CH₂C(C)O* dissociation into CH₂CO* and C* on Ru(101̄5); harmonic transition-state theory on optB88-vdW//rev-vdW-DF2 (remark: the same calculation in rev-vdW-DF2 missed its lab check on barriers); log10 of the rate constant of the forward reaction in s⁻¹ at 200 °C -1.5; log10 of the rate constant of the forward reaction in s⁻¹ at 300 °C 1.2; log10 of the rate constant of the forward reaction in s⁻¹ at 400 °C 3.1; log10 of the site-normalized backward rate constant in s⁻¹ at unit coverages, 300 °C 6.1
reaction Mo(EtCp)2* → Mo(EtCp)* + (EtCp)* on Mo(110); harmonic transition-state theory on RPBE//rev-vdW-DF2; log10 of the rate constant of the forward reaction in s⁻¹ at 200 °C 9.7; log10 of the rate constant of the forward reaction in s⁻¹ at 300 °C 10.3; log10 of the rate constant of the forward reaction in s⁻¹ at 400 °C 10.7; log10 of the site-normalized backward rate constant in s⁻¹ at unit coverages, 300 °C 11.3